First-principles data

When a neutral Li interstitial in GeSi5N8 (space group Pm) (28-atom cell, from the pure elements) is calculated with vdW-DF-cx (remark: doubtful: it includes the strain energy of another functional's geometry), the formation energy is 1.7 eV.
We ran DFT-PBE on Sn(Mo) (next to 2 Mo, 2 S, 3 Se and 1 Te) in a sheet of Mo₂Se₂TeS (on 1 of 12 sublattice sites) (remark: doubtful) and found that its work function Φ is 5.1 eV.
We ran DFT-PBE on the TiMoN (110) surface (space group #109) (slab thickness = 4.4 Å) (remark: doubtful: it includes the strain energy of another functional's geometry) and found that its surface energy is 2.7 J/m².
When the (100) surface of tetragonal WSi2 (space group I4/mmm) (8.1 Å film) is calculated with WC, the calculated bandgap is 0.0 eV. Experiment gives WSi2 (hexagonal, P6222) a band gap of 0.4 eV (film, resistivity vs temperature).